compound; symmetry; functional; ρ_calc [g/cm³]; E_compound − E_competing phases [meV atom⁻¹]; cohesive energy [eV per atom]
Li4CoFeS4; P3m1; r²SCAN; 2.80; 69; 3.81